Calculated properties

At the HISS level, TaRuCoGa in F-43m shows a D(E) averaged from about 0.2 eV below to about 0.2 eV above EF of 0.229 states/eV per atom, a spin polarization near EF of 100 % and a largest single-site spin moment (m_max) of 1.573 Bohr magnetons. According to MACE-MPA-0 (machine-learned potential), α-quartz SiO2 in P3221 (+2.4% shear strain between [11-20] and [0001]) has a strain energy of 1.261 meV per atom and a shearing stress of 1.248 GPa.